* tetragonal ZrPbO4 (I-4m2): SevenNet-l3i5 (machine-learned potential) (remark: doubtful: the cell and its end members may not have kept one structure) ΔE_mix vs. I41/amd PbO2 and I41/amd ZrO2 27.24 meV atom⁻¹